DFT results

Compound, Symmetry, System, Method, Remark, Result
Al₄CaMg, No. 216, -, PET-OMAD-S (machine-learned potential), -, bulk modulus 56 GPa
Al₃As₈B₄In, No. 8, "antimony dopant on an arsenic site (Sb_As) (site 6 of 8), 1 in 24", HISS, -, density of states within about 0.4 eV of the Fermi level 0.016 states/eV per atom
N₃ScW, No. 11, -, DFT-PBEsol, -, shear modulus (Hill average) 56.81 GPa; Young's modulus (Hill average) 150.2 GPa; Poisson's ratio (Hill average) 0.322; longitudinal speed of sound in a polycrystal 5.747 km/s; transverse speed of sound in a polycrystal 2.948 km/s
CoTa₂V₃, No. 166, "neutral nitrogen interstitial defect (Nᵢ), 24-atom cell, from the pure elements", DFT-HSE06, doubtful: it includes the strain energy of another functional's geometry, defect formation energy -0.92 eV